{"compound": "hydroxylated α-cristobalite SiO2(101) (single silanols, 4.9 OH/nm²)", "system": "band of the O-H stretch of hydrogen-bonded OH bonded to Si (one mode per cell) at the reacting site before the step O-HfCl3* + N2H4 → O-HfCl2(NHNH2)* + HCl (earlier: HfCl4 binds at O-H and loses Cl as HCl), 1.6 nm² surface cell", "method": "rev-vdW-DF2", "remark": "not checked against measurements", "out-of-plane IR intensity per cell [km/mol]": 120}